| crystal | symmetry | system | theory | formation energy [eV] |
|---|---|---|---|---|
| Cd2SnGeO6 | R3 | neutral Sn-on-Ge antisite, 40-atom cell, from the pure elements | PET-OMat-S+D3(BJ) (machine-learned potential) | 0.03 |